P2S3O2 (C2/c) by rev-vdW-DF2 => theoretical Eg 0.00 eV
Nb2PdS6, 2D form by DFT-LDA => work function φ 5.91 eV
Ga3AlPBi3 (Pmm2) by r2SCAN meta-GGA => ΔHf -0.09 eV per atom
Si2C3 (R3m), at 6 GPa by r2SCAN meta-GGA (remark: doubtful: the cells may differ in a second way, such as a distortion that only some of them made, so their differences needn't come from the stated change) => DOS near EF (about ±0.2 eV) 0.052 states/eV per atom
UIn3 (Pm-3m) by TM (remark: not the ground state) => DOS near EF (about ±0.2 eV) 0.607 states/eV per atom, mean magnitude of the group velocity on the Fermi surface 4.532 10⁵ m/s, spin polarization near the Fermi level 29.54 %, maximum site-projected spin moment 2.427 Bohr magnetons [experiment: ordered moment = 1 μB (AuCu3 type, for U, neutron diffraction or Mössbauer)]
titanite-type CaGe2O5 (C2/c), at 16 GPa by HSE06 hybrid DFT => theoretical Eg^dir 5.550 eV, optical transition energy (median) 12.91 eV
VInAgF6 (F-43m) by SCAN => magnetization M 0.11 μB/atom
PbCa2Cl6 (P-31c) by HSE06+D3 => atomic volume 29.7 A^3/atom
MnBeTe2 (I-42d), keeping the BeZnTe2 lattice by WC => magnetization M 1.25 μB/atom
SnHgAg2S2Se2 (P1), P1-type order, 50% pairs of dissimilar atoms by r2SCAN meta-GGA => ρ 5.936 g cm⁻³, mean nearest-neighbour distance 2.492 Å, a-axis length 7.404 Å, lattice parameter b 8.349 Å, c lattice constant 11.09 Å
TiTaNbHfC4 (P-1) by HSE06 hybrid DFT => atomic volume 11.1 A^3/atom
MgLa2SiSe6 (R-3) by r2SCAN meta-GGA => ΔHf -1.45 eV per atom
PtFeMnTi (F-43m), (001)-plane biaxial strain: +1.5% by rVV10 => magnetization M 1.24 μB/atom
Zr3Cd2O8 (C2/m) by SevenNet-l3i5 (machine-learned potential) => ΔHf -2.56 eV per atom
TaNb3P8 (P1), +3.6% biaxial strain in the (001) plane by GAM (remark: doubtful: it relaxed to a cell whose proportions differ from the given one's by over 8%) => atomic volume 15.5 A^3/atom
CdInCsCl6 (P312) by DFT (PBEsol) => εs 6.5